{"formula": "rhombohedral AuSn2Bi", "sg": "R-3m", "case": "(11-20) face, 6.4 Å film", "xc": "r²SCAN", "E_vac − EF [eV]": 4.24}
{"formula": "cubic SnCoGe", "sg": "F-43m", "case": "(110) face, 14.5 Å film", "xc": "r²SCAN", "E_vac − EF [eV]": 4.62}
{"formula": "tetragonal Sr2PdAg", "sg": "P4/mmm", "case": "(110) face, 10.6 Å film", "xc": "r²SCAN", "E_vac − EF [eV]": 2.48}
{"formula": "TaPdNiTe3", "case": "2D form", "xc": "AM05", "E_vac − EF [eV]": 4.40}
{"formula": "hexagonal TaMoN2", "sg": "P-6m2", "case": "(11-20) face, 4.3 Å film", "xc": "HSE06", "E_vac − EF [eV]": 3.67}
{"formula": "ZrSeTe", "sg": "C2/m", "case": "sheet, 1 layer", "xc": "LDA", "E_vac − EF [eV]": 5.21}
{"formula": "orthorhombic BaCuSn2", "sg": "Cmcm", "case": "(001) face, 4.6 Å film", "xc": "LDA", "E_vac − EF [eV]": 3.51}
{"formula": "cubic CmO2", "sg": "Fm-3m", "case": "(311) face, 9.7 Å film", "xc": "PBEsol", "remark": "doubtful", "E_vac − EF [eV]": 4.66}
{"formula": "V6WO12", "sg": "R-3", "case": "(10-11) surface, 11.2 Å film", "xc": "PBEsol", "E_vac − EF [eV]": 4.22}
{"formula": "Zr3VS8", "sg": "R-3m", "case": "sheet, 1 layer", "xc": "r2SCAN+D3(BJ)", "E_vac − EF [eV]": 6.33}
{"formula": "tetragonal Zr3Fe2Ir", "sg": "P4/mmm", "case": "(110) face, 9.0 Å film", "xc": "LDA", "remark": "doubtful", "E_vac − EF [eV]": 3.68}
{"formula": "rhombohedral LuScO2", "sg": "R-3m", "case": "(11-20) face, 8.6 Å film", "xc": "r2SCAN+rVV10", "E_vac − EF [eV]": 2.70}
{"formula": "orthorhombic Sc2Se", "sg": "Pnma", "case": "(100) face, 3.6 Å film", "xc": "r²SCAN", "E_vac − EF [eV]": 3.46}
{"formula": "IrPt", "case": "(001) thin film, about 8 Å thick", "xc": "r²SCAN", "E_vac − EF [eV]": 5.73}
{"formula": "Mg2PdSn2", "sg": "I41/amd", "case": "(001) surface, 4.9 Å film", "xc": "vdW-DF2", "E_vac − EF [eV]": 3.64}
{"formula": "CrMnAl2", "case": "(110) thin film, about 10 Å thick, with Cd for the outermost Al", "xc": "r²SCAN", "E_vac − EF [eV]": 4.47}
{"formula": "tetragonal CdSn3Te4", "sg": "P4/mmm", "case": "(110) face, 12.4 Å film", "xc": "r²SCAN", "E_vac − EF [eV]": 4.25}
{"formula": "Ta5Mo4", "sg": "I4/mmm", "case": "(100) surface, 4.8 Å film", "xc": "HSE06", "E_vac − EF [eV]": 3.63}
{"formula": "AuAg4", "case": "(10-11) thin film, about 10 Å thick ({733} on the underlying cubic axes), with In for the outermost Ag", "xc": "PBEsol", "E_vac − EF [eV]": 4.40}
{"formula": "tetragonal MnCo5", "sg": "P4/mmm", "case": "(110) face, 10.3 Å film", "xc": "PBEsol", "remark": "doubtful", "E_vac − EF [eV]": 4.77}
{"formula": "hexagonal RhAl6Ge2", "sg": "P-62m", "case": "(10-10) face, 11.6 Å film", "xc": "MS-B86bl", "E_vac − EF [eV]": 3.70}
{"formula": "YScAu2Ga2", "case": "(11-20) thin film, about 9 Å thick, with Ag for the outermost Au", "xc": "r²SCAN", "E_vac − EF [eV]": 4.18}
{"formula": "La3Ag2Al4", "case": "(001) thin film, about 8 Å thick (on the ordered crystal's own axes), with Mg for the outermost Al", "xc": "GAM", "E_vac − EF [eV]": 3.19}
{"formula": "orthorhombic TiNi5", "sg": "Cmmm", "case": "(010) face, 10.5 Å film", "xc": "r²SCAN", "E_vac − EF [eV]": 4.56}
{"formula": "orthorhombic VMo", "sg": "Pmmn", "case": "(100) face, 9.2 Å film", "xc": "vdW-DF3-opt1", "E_vac − EF [eV]": 4.36}
{"formula": "hexagonal SrPtZn", "sg": "P63/mmc", "case": "(11-20) face, 6.5 Å film", "xc": "r²SCAN", "E_vac − EF [eV]": 3.27}
{"formula": "Li2CuSn2", "case": "(001) film, about 10 Å thick", "xc": "SCAN+rVV10", "E_vac − EF [eV]": 3.93}
{"formula": "Fe2PdNi6", "case": "(001) thin film, about 7 Å thick (on the ordered crystal's own axes), with Pt for the outermost Ni", "xc": "PBEsol", "E_vac − EF [eV]": 4.95}
{"formula": "tetragonal Ru5GeSi4", "sg": "P4/mmm", "case": "(110) face, 6.2 Å film", "xc": "PBEsol", "E_vac − EF [eV]": 4.95}
{"formula": "cubic MgZrRhZn", "sg": "F-43m", "case": "(110) face, 4.5 Å film", "xc": "r2SCAN-L", "E_vac − EF [eV]": 3.68}
{"formula": "monoclinic Fe4ZnGa", "sg": "C2/m", "case": "(100) face, 3.5 Å film", "xc": "PBEsol", "E_vac − EF [eV]": 3.87}
{"formula": "CrB-type scandium monosilicide", "sg": "Cmcm", "case": "(100) face, 9.9 Å film", "xc": "PBEsol", "E_vac − EF [eV]": 3.96}